First-principles data

Formula  Space group  Method  Result
NaIn2CrCl6  P2_1/c, No. 14  r2SCAN+U+rVV10 shifted to the HSE06 gap  calculated E_onset − Eg 0.28 eV; direct absorption onset at α = 10 μm⁻¹ 4.14 eV; direct absorption coefficient at 589 nm 0.00 per μm; ideal PCE at 0.5 μm absorber thickness (direct transitions only) 5.5 %
AlTiTaO6  P42nm  r2SCAN shifted to the HSE06 gap  static index of refraction (electronic only) 2.18; high-frequency relative permittivity 4.75; n(589 nm) 2.25; double refraction at long wavelengths 0.136; refractive-index anisotropy at 589 nm 0.145; Abbe value 24
CsTlPuSe3  P2_1/m, No. 11  r2SCAN+rVV10  spacing between the uppermost valence band and the next one of like spin 0.05 eV
BaSrSiO4  P2_12_12_1, No. 19  r²SCAN  minimum Si–O interatomic distance 1.62 angstrom; minimum Sr–O interatomic distance 2.52 angstrom; minimum Ba–O interatomic distance 2.55 angstrom